DFT results

Crystal	Symmetry	Functional	Result
Ca₃Au₂Ge	#65	DFT (r2SCAN)	total DOS at the Fermi energy calculated with SOC 0.43 per eV per atom
Hf5Zr3N2	Ibam	DFT (r2SCAN)	cohesion energy calculated with SO coupling 6.37 eV per atom
CaYbI₄	#10	r2SCAN+rVV10	energy separation between the two highest valence bands 0.00 eV
Sc₂Ir₃PtSi₄	#115	DFT (r2SCAN)	energy width ΔE of the hyperbolic window 0.00 eV; average interband contribution to Im(ε) in the 800–2500 nm range 39
CaSb3Se6	P21/m	r2SCAN+rVV10	stiffness coefficient c11 55.8 GPa; stiffness coefficient c12 21.1 GPa; stiffness coefficient c13 21.0 GPa; stiffness coefficient c22 87.0 GPa; stiffness coefficient c23 19.8 GPa; stiffness coefficient c33 48.4 GPa
KRhF₄	#15	DFT (r2SCAN)	average Bader charge of K 0.91 e; average Bader charge of Rh 1.69 e; average Bader charge of F -0.65 e
Sr4Al6O12S	I-43m	DFT (r2SCAN)	effective mass of electrons 0.44 m_e
Te₂Se	#160	r2SCAN + SOC	spin splitting of the valence band 69 meV; conduction-band spin splitting 100 meV; k-linear conduction-band spin-splitting coefficient 1.9 eV Å
Bi₂MnGaO₆	#1	r2SCAN+U	dNN(Ga–O) 1.90 Å; dNN(Mn–O) 1.91 Å; dNN(Bi–O) 2.22 Å
CaY₂CSb	#123	DFT (r2SCAN)	worst-axis ρ0λ 23.3 ×10⁻¹⁶ Ω m²
C₁₂H₁₀N₂O₄SZn	#15	r2SCAN+rVV10	occupation n_2p per N atom 3.7; VBM-referenced center of mass of the occupied N 2p partial DOS -4.80 eV; occupation n_1s per H atom 0.7; VBM-referenced center of mass of the occupied H 1s partial DOS -5.91 eV; occupation n_3d per Zn atom 9.9; VBM-referenced center of mass of the occupied Zn 3d partial DOS -4.73 eV
C₁₃H₁₅NO₄S	#4	r2SCAN+rVV10 shifted to the HSE06 gap	refractive index in the long-wavelength limit 1.73; optical permittivity ε_opt 2.99; n at 589 nm 1.77; long-wavelength refractive-index anisotropy 0.098; double refraction for 589 nm light 0.110; Abbe's number 27